First-principles data

Compound & Space group & Case & Theory & Remark & Surface energy γ [J/m^2] \\
\hline
CdGa2GeO6(001) surface & C2/c, #15 & 7.9-Å-thick slab & DFT-r2SCAN & - & 1.3 \\
Ta2VMo3(101) surface & P4/mmm, #123 & 6.0-Å-thick slab & DFT-r2SCAN & - & 3.3 \\
Hf4In2BN(10-10) surface & P-3m1, #164 & 14.4-Å-thick slab & optB88-vdW & doubtful: it includes the strain energy of another functional's geometry & 2.3 \\
Nb3CN2(010) surface & P21, #4 & 15.6-Å-thick slab & DFT-HSE06 & doubtful: it includes the strain energy of another functional's geometry & 2.5 \\
Zn2InAl2(100) surface & I4/mmm, #139 & 9.9-Å-thick slab & DFT-PBEsol & - & 1.0 \\
BaPt2As2(100) surface & I4/mmm, #139 & 6.7-Å-thick slab & HSEsol & doubtful: it includes the strain energy of another functional's geometry & 1.0 \\
AuSn2 & C2/c & (001) surface, 10.7 Å film & DFT-r2SCAN & doubtful & 0.5 \\
LaAuInGa2(100) surface & Imm2, #44 & 6.5-Å-thick slab & PET-OMat-S (machine-learned potential) & - & 0.8 \\
Te & Pm-3m & (001) surface, 13.0 Å film & PET-OMAD-S (machine-learned potential) & - & 0.1 \\
Y6SiTe3S2 & C2/m & (010) surface, 12.2 Å film & DFT-PBEsol & - & 0.9 \\
Hf2Au3 & P4/nmm & (001) surface, 14.9 Å film & DFT-r2SCAN & - & 2.9 \\
La2Rh2Ga(110) surface & Cmce, #64 & 7.6-Å-thick slab & r²SCAN+SOC & doubtful: it includes the strain energy of another functional's geometry & 1.1 \\
double perovskite LiLa2ReO6(010) surface & - & 11.3-Å-thick slab & DFT-r2SCAN & - & 1.2 \\
ZrTi2Ru3 & P4/mmm & (110) surface, 4.4 Å film & GAM & doubtful: it includes the strain energy of another functional's geometry & 2.5 \\
Ba3CaMg(001) surface & Cmcm, #63 & 9.3-Å-thick slab & HSEsol & doubtful: it includes the strain energy of another functional's geometry & 0.4 \\
Y2ScZn & P4mm & (110) surface, 7.3 Å film & WC & doubtful: it includes the strain energy of another functional's geometry & 1.2 \\
Ti2MoC3(001) surface & Pnma, #62 & 4.6-Å-thick slab & PET-OMat-S (machine-learned potential) & - & 3.2 \\
Hf4Rh3Zn(100) surface & I4/mmm, #139 & 4.6-Å-thick slab & r²SCAN+SOC & doubtful: it includes the strain energy of another functional's geometry & 1.6 \\
Cd2ZnSe3(11-20) surface & P3m1, #156 & 6.3-Å-thick slab & DFT-r2SCAN & - & 0.4 \\
orthorhombic NiGe(110) surface & Pnma, #62 & 7.2-Å-thick slab & DFT-PBEsol & - & 1.8 \\
Ti6N2O & P-31m & (10-10) surface, 4.5 Å film & DFT-r2SCAN & - & 2.8 \\
CaZn2Bi2(10-11) surface & P-3m1, #164 & 7.0-Å-thick slab & DFT-PBEsol & - & 0.3 \\
CoPt5 & Cmmm & (010) surface, 17.4 Å film & DFT-PBEsol & - & 2.1 \\
VW(001) surface & Fd-3m, #227 & 12.2-Å-thick slab & DFT-r2SCAN & - & 3.4 \\